{"compound": "Sr₂YRh₄Sb₃", "space_group": "P-4m2", "system": "neutral vacant rhodium site (site 3 of 3), 30-atom cell, from the pure elements", "method": "r2SCAN+SOC", "remark": "doubtful: it includes the strain energy of another functional's geometry", "formation energy [eV]": 0.91}
{"compound": "PtPd₃Te₈", "space_group": "C2/m", "system": "neutral platinum-on-palladium antisite (site 2 of 2), 36-atom cell, from the pure elements", "method": "HSE06 hybrid DFT", "remark": "doubtful: it includes the strain energy of another functional's geometry", "formation energy [eV]": -0.31}
{"compound": "Ra2MgSb2", "space_group": "Ibam", "system": "neutral Sb interstitial, 30-atom cell, from the pure elements", "method": "DFT-LDA", "remark": "doubtful: it includes the strain energy of another functional's geometry", "formation energy [eV]": 1.26}
{"compound": "In₂GaN₃", "space_group": "R3", "system": "neutral vacant gallium site (site 1 of 2), 24-atom cell, from the pure elements", "method": "vdW-DF-cx", "remark": "doubtful: it includes the strain energy of another functional's geometry", "formation energy [eV]": 7.55}